Relaxed structures from a DFT study of CH3CCCCH2 adsorbed on Al/Rh-terminated RhAl(110) precovered with 15.8 Al per nm²

They can include metastable forms and reference structures, such as a clean host or a free molecule. Learned potentials proposed many of the starting structures, and made any amorphous part.

A slab (Al48C5H5Rh32), relaxed in rev-vdW-DF2 with the first 32 atoms held:
90
Lattice="10.3569 0 0 -3.4523 9.7646 0 0 0 27.5" pbc="T T F"
Rh 0.863 1.221 6
Al 3.452 1.221 6
Rh 6.042 1.221 6
Al 8.631 1.221 6
Al 0 3.662 6
Rh 2.589 3.662 6
Al 5.178 3.662 6
Rh 7.768 3.662 6
Rh -0.863 6.103 6
Al 1.726 6.103 6
Rh 4.315 6.103 6
Al 6.905 6.103 6
Al -1.726 8.544 6
Rh 0.863 8.544 6
Al 3.452 8.544 6
Rh 6.042 8.544 6
Al 0 0 8.114
Rh 2.589 0 8.114
Al 5.178 0 8.114
Rh 7.768 0 8.114
Rh -0.863 2.441 8.114
Al 1.726 2.441 8.114
Rh 4.315 2.441 8.114
Al 6.905 2.441 8.114
Al -1.726 4.882 8.114
Rh 0.863 4.882 8.114
Al 3.452 4.882 8.114
Rh 6.042 4.882 8.114
Rh -2.589 7.324 8.114
Al 0 7.324 8.114
Rh 2.589 7.324 8.114
Al 5.179 7.324 8.114
Rh 0.862 1.215 10.204
Rh 6 1.21 10.219
Al 8.626 1.218 10.226
Rh 2.609 3.644 10.23
Al 5.173 3.649 10.23
Rh 7.775 3.666 10.179
Rh -0.846 6.124 10.234
Rh 4.294 6.105 10.204
Al 6.908 6.12 10.224
Rh 0.867 8.538 10.217
Rh 6.046 8.553 10.211
Al 3.438 1.188 10.309
Al 0.007 3.678 10.253
Al 1.728 6.108 10.295
Al 3.439 8.531 10.257
Al -1.71 8.569 10.286
Al 1.694 2.411 12.22
Al 6.913 2.432 12.223
Al 0.037 0.024 12.345
Rh 7.761 0.001 12.348
Al -1.708 4.92 12.268
Al 3.451 4.883 12.308
Rh 6.051 4.872 12.303
Al 5.178 7.324 12.291
Al -0.003 7.383 12.337
Rh 9.441 2.454 12.377
Rh 7.727 7.364 12.392
Al 1.648 9.738 12.358
Rh 0.879 4.872 12.469
Rh 2.618 7.334 12.517
Rh 4.392 2.443 12.565
Rh 2.557 0.095 13.208
Al 8.752 0.962 14.516
Al 8.023 3.453 14.55
Al 7.039 5.86 14.458
Al 2.928 2.155 14.557
Al 0.286 2.807 14.611
Al 5.008 4.075 14.563
Al 3.317 8.921 14.584
Al 6.04 1.619 14.688
Al -1.435 7.786 14.685
Al -0.488 5.304 14.818
Al 4.121 6.497 14.818
Al 1.418 7.073 14.839
Al 6.169 8.256 14.793
Al 2.15 4.633 14.858
Al 0.665 9.457 15.254
Al 0.996 0.351 15.462
C 5.194 2.9 16.276
C 4.135 2.081 16.501
C 3.383 1.008 16.708
H 7.081 3.618 17.099
C 2.018 0.796 17.209
C 6.111 3.228 17.447
H 1.6 1.648 17.764
H -1.492 9.634 17.799
H 6.298 2.344 18.079
H 5.652 4.009 18.075

A slab (Al48C5H5Rh32), relaxed in rev-vdW-DF2 with the first 32 atoms held:
90
Lattice="10.3569 0 0 -3.4523 9.7646 0 0 0 27.5" pbc="T T F"
Rh 0.863 1.221 6
Al 3.452 1.221 6
Rh 6.042 1.221 6
Al 8.631 1.221 6
Al 0 3.662 6
Rh 2.589 3.662 6
Al 5.178 3.662 6
Rh 7.768 3.662 6
Rh -0.863 6.103 6
Al 1.726 6.103 6
Rh 4.315 6.103 6
Al 6.905 6.103 6
Al -1.726 8.544 6
Rh 0.863 8.544 6
Al 3.452 8.544 6
Rh 6.042 8.544 6
Al 0 0 8.114
Rh 2.589 0 8.114
Al 5.178 0 8.114
Rh 7.768 0 8.114
Rh -0.863 2.441 8.114
Al 1.726 2.441 8.114
Rh 4.315 2.441 8.114
Al 6.905 2.441 8.114
Al -1.726 4.882 8.114
Rh 0.863 4.882 8.114
Al 3.452 4.882 8.114
Rh 6.042 4.882 8.114
Rh -2.589 7.324 8.114
Al 0 7.324 8.114
Rh 2.589 7.324 8.114
Al 5.179 7.324 8.114
Rh 0.851 1.234 10.186
Rh 6.042 1.215 10.236
Al -0.011 3.651 10.215
Rh 2.605 3.67 10.202
Rh 7.758 3.661 10.226
Rh -0.876 6.116 10.193
Al 1.734 6.149 10.242
Rh 4.327 6.106 10.18
Al -1.75 8.534 10.23
Rh 0.867 8.546 10.241
Rh 6.013 8.53 10.233
Al 3.451 1.248 10.251
Al 8.626 1.221 10.256
Al 5.169 3.662 10.268
Al 6.892 6.103 10.256
Al 3.424 8.535 10.306
Rh 0.835 4.892 12.247
Al 3.379 5.017 12.229
Rh 2.524 0.022 12.304
Al 5.104 0.052 12.334
Al 6.862 2.475 12.31
Al 8.62 4.893 12.291
Al 4.987 7.343 12.335
Al 6.88 9.759 12.279
Rh 7.79 0.027 12.448
Rh -0.803 2.426 12.432
Al 1.741 2.493 12.351
Rh 6.011 4.912 12.431
Al -0.047 7.333 12.37
Rh 7.755 7.296 12.424
Rh 4.298 2.473 12.491
Rh 2.326 7.511 13.218
Al 3.171 1.049 14.519
Al 8.196 1.726 14.548
Al -0.218 3.878 14.459
Al 1.889 5.429 14.495
Al -1.963 8.7 14.453
Al 4.452 4.374 14.568
Al 6.349 6.523 14.552
Al 3.008 9.439 14.706
Al 7.191 4.125 14.759
Al 5.575 9.034 14.83
Al 0.393 1.344 14.878
Al -1.388 6.209 14.851
Al 5.495 2.064 15.027
Al 0.607 8.127 15.235
Al 3.829 7.043 15.43
Al 2.131 3.17 15.877
C 2.408 6.529 16.805
C 1.345 7.569 17.053
C 2.454 5.308 17.346
C 2.559 4.036 17.626
H 1.776 8.452 17.555
H 0.523 7.183 17.68
H 4.022 2.706 18.483
C 3.225 3.392 18.813
H 2.504 2.787 19.384
H 3.666 4.137 19.491

A slab (Al48C5H5Rh32), relaxed in rev-vdW-DF2 with the first 32 atoms held:
90
Lattice="10.3569 0 0 -3.4523 9.7646 0 0 0 27.5" pbc="T T F"
Rh 0.863 1.221 6
Al 3.452 1.221 6
Rh 6.042 1.221 6
Al 8.631 1.221 6
Al 0 3.662 6
Rh 2.589 3.662 6
Al 5.178 3.662 6
Rh 7.768 3.662 6
Rh -0.863 6.103 6
Al 1.726 6.103 6
Rh 4.315 6.103 6
Al 6.905 6.103 6
Al -1.726 8.544 6
Rh 0.863 8.544 6
Al 3.452 8.544 6
Rh 6.042 8.544 6
Al 0 0 8.114
Rh 2.589 0 8.114
Al 5.178 0 8.114
Rh 7.768 0 8.114
Rh -0.863 2.441 8.114
Al 1.726 2.441 8.114
Rh 4.315 2.441 8.114
Al 6.905 2.441 8.114
Al -1.726 4.882 8.114
Rh 0.863 4.882 8.114
Al 3.452 4.882 8.114
Rh 6.042 4.882 8.114
Rh -2.589 7.324 8.114
Al 0 7.324 8.114
Rh 2.589 7.324 8.114
Al 5.179 7.324 8.114
Rh 0.848 1.229 10.206
Al 3.462 1.234 10.219
Rh 6.046 1.229 10.23
Rh 2.596 3.656 10.206
Rh 7.76 3.665 10.235
Rh -0.85 6.084 10.191
Al 1.738 6.107 10.247
Rh 4.31 6.114 10.236
Al 6.894 6.089 10.234
Al -1.721 8.532 10.191
Rh 0.886 8.534 10.19
Rh 6.022 8.555 10.208
Al 8.632 1.223 10.273
Al 0 3.644 10.251
Al 5.176 3.671 10.267
Al 3.456 8.546 10.272
Al 6.916 2.442 12.32
Al -1.673 4.876 12.33
Rh 0.885 4.862 12.345
Al 3.459 4.87 12.324
Rh -2.565 7.315 12.283
Al 0.016 7.276 12.332
Al 5.224 7.339 12.344
Al -3.417 9.739 12.308
Rh -0.85 9.741 12.259
Al 1.73 9.751 12.302
Al 1.721 2.393 12.359
Rh 4.273 2.451 12.432
Rh 7.751 0.012 12.471
Rh 9.484 2.446 12.479
Rh 6.017 4.919 12.479
Rh 2.559 7.342 12.467
Al 3.604 0.931 14.445
Al -1.587 8.488 14.354
Al 5.529 3.343 14.535
Al 1.964 5.835 14.512
Al 7.394 5.999 14.487
Al 9.194 0.839 14.61
Al 0.341 3.59 14.57
Al 3.946 8.274 14.613
Al 6.489 0.909 14.868
Al 8.149 3.33 14.901
Al 1.272 8.331 14.891
Al 4.762 5.78 14.952
Al 2.99 3.411 15.095
Al -0.424 6.181 15.742
Al 6.424 8.127 15.847
Al 1.306 1.055 15.862
C -2.721 8.584 17.398
C -1.218 6.438 17.571
C -1.925 7.543 17.612
C 0.994 0.256 17.717
H 0.114 0.757 18.147
H -1.541 4.376 18.134
H 1.863 0.398 18.379
C -1.219 5.327 18.594
H -0.206 5.154 18.99
H -1.89 5.548 19.436

A slab (Al48C5H5Rh32), relaxed in rev-vdW-DF2 with the first 32 atoms held:
90
Lattice="10.3569 0 0 -3.4523 9.7646 0 0 0 27.5" pbc="T T F"
Rh 0.863 1.221 6
Al 3.452 1.221 6
Rh 6.042 1.221 6
Al 8.631 1.221 6
Al 0 3.662 6
Rh 2.589 3.662 6
Al 5.178 3.662 6
Rh 7.768 3.662 6
Rh -0.863 6.103 6
Al 1.726 6.103 6
Rh 4.315 6.103 6
Al 6.905 6.103 6
Al -1.726 8.544 6
Rh 0.863 8.544 6
Al 3.452 8.544 6
Rh 6.042 8.544 6
Al 0 0 8.114
Rh 2.589 0 8.114
Al 5.178 0 8.114
Rh 7.768 0 8.114
Rh -0.863 2.441 8.114
Al 1.726 2.441 8.114
Rh 4.315 2.441 8.114
Al 6.905 2.441 8.114
Al -1.726 4.882 8.114
Rh 0.863 4.882 8.114
Al 3.452 4.882 8.114
Rh 6.042 4.882 8.114
Rh -2.589 7.324 8.114
Al 0 7.324 8.114
Rh 2.589 7.324 8.114
Al 5.179 7.324 8.114
Rh 0.865 1.219 10.22
Rh 6.02 1.223 10.223
Al 8.637 1.218 10.243
Al 5.176 3.649 10.221
Rh 2.593 3.663 10.217
Rh 7.788 3.652 10.191
Rh -0.865 6.116 10.225
Rh 4.309 6.108 10.211
Al 6.921 6.113 10.223
Rh 0.862 8.539 10.232
Rh 6.04 8.541 10.216
Al 3.448 1.213 10.255
Al 0.005 3.665 10.251
Al 1.731 6.104 10.264
Al -1.724 8.542 10.256
Al 3.453 8.533 10.252
Al 1.739 2.438 12.274
Al 6.956 2.423 12.261
Al -1.694 4.853 12.294
Al 3.497 4.882 12.3
Rh 6.052 4.866 12.28
Al 0.034 7.307 12.324
Al 5.212 7.284 12.317
Al 1.739 9.732 12.297
Al 6.908 9.735 12.281
Rh 7.755 0.008 12.387
Rh -0.859 2.444 12.435
Rh 0.855 4.892 12.414
Rh 2.564 0.009 12.453
Rh 4.299 2.439 12.517
Rh 2.604 7.326 12.473
Rh 7.752 7.321 12.457
Al 5.717 3.511 14.39
Al 9.08 0.824 14.517
Al 7.269 5.706 14.469
Al 3.918 0.799 14.619
Al 0.504 3.244 14.6
Al 2.376 5.773 14.604
Al 4.021 8.132 14.583
Al -1.141 8.16 14.63
Al 1.256 0.71 14.724
Al 6.554 0.863 14.658
Al 3.092 3.309 14.669
Al -0.33 5.68 14.765
Al 8.312 3.282 14.894
Al 1.458 8.138 14.935
Al 6.645 8.165 14.914
Al 4.943 5.894 15.782
C 4.684 3.273 16.158
C 3.911 2.118 16.277
C 4.927 4.366 17.103
H 2.31 1.171 17.398
C 3.264 1.696 17.568
H 3.924 0.99 18.102
H 3.092 2.556 18.237
C 5.287 4.234 18.395
H 5.447 3.254 18.859
H 5.486 5.103 19.028

A slab (Al48C5H5Rh32), relaxed in rev-vdW-DF2 with the first 32 atoms held:
90
Lattice="10.3569 0 0 -3.4523 9.7646 0 0 0 27.5" pbc="T T F"
Rh 0.863 1.221 6
Al 3.452 1.221 6
Rh 6.042 1.221 6
Al 8.631 1.221 6
Al 0 3.662 6
Rh 2.589 3.662 6
Al 5.178 3.662 6
Rh 7.768 3.662 6
Rh -0.863 6.103 6
Al 1.726 6.103 6
Rh 4.315 6.103 6
Al 6.905 6.103 6
Al -1.726 8.544 6
Rh 0.863 8.544 6
Al 3.452 8.544 6
Rh 6.042 8.544 6
Al 0 0 8.114
Rh 2.589 0 8.114
Al 5.178 0 8.114
Rh 7.768 0 8.114
Rh -0.863 2.441 8.114
Al 1.726 2.441 8.114
Rh 4.315 2.441 8.114
Al 6.905 2.441 8.114
Al -1.726 4.882 8.114
Rh 0.863 4.882 8.114
Al 3.452 4.882 8.114
Rh 6.042 4.882 8.114
Rh -2.589 7.324 8.114
Al 0 7.324 8.114
Rh 2.589 7.324 8.114
Al 5.179 7.324 8.114
Rh 0.846 1.229 10.218
Al 3.434 1.191 10.177
Rh 6.065 1.21 10.2
Rh 2.579 3.66 10.179
Al 5.194 3.67 10.222
Rh 7.777 3.666 10.246
Rh -0.885 6.111 10.216
Al 1.729 6.112 10.212
Rh 4.342 6.098 10.236
Rh 0.868 8.534 10.202
Rh 6.04 8.554 10.246
Al 8.637 1.231 10.29
Al -0.017 3.648 10.262
Al 6.907 6.118 10.277
Al -1.74 8.536 10.252
Al 3.463 8.546 10.258
Rh 4.29 2.367 12.238
Al -0.005 0.043 12.314
Al 1.741 2.494 12.313
Al 6.936 2.456 12.308
Al 3.396 4.835 12.269
Rh 0.853 4.921 12.309
Al 8.598 4.919 12.329
Al -0.002 7.341 12.309
Al 5.199 7.343 12.342
Al 1.72 9.739 12.307
Rh -0.853 9.759 12.343
Rh 2.611 7.295 12.394
Rh 7.721 0.041 12.486
Rh 6.009 4.857 12.5
Rh -2.581 7.353 12.492
Rh -0.804 2.492 12.577
Al 4.957 3.424 14.227
Al 3.365 1.333 14.486
Al -0.225 4.272 14.523
Al 1.616 6.159 14.465
Al 3.562 8.207 14.588
Al -1.943 9.165 14.582
Al 9.026 0.201 14.748
Al 6.364 0.9 14.677
Al 4.42 5.822 14.788
Al -1.263 6.705 14.848
Al 0.693 1.892 14.852
Al 7.194 4.862 14.904
Al 6.472 7.431 14.939
Al 0.838 8.638 14.899
Al 2.432 3.957 15.68
C 5.795 2.472 15.85
Al 8.606 2.521 15.783
C 4.398 2.342 16.07
C 6.861 3.348 16.375
C 3.512 2.959 17.095
H 2.822 2.221 17.537
C 6.735 4 17.751
H 5.878 4.693 17.812
H 4.006 3.542 17.884
H 7.635 4.584 18.003
H 6.6 3.237 18.538
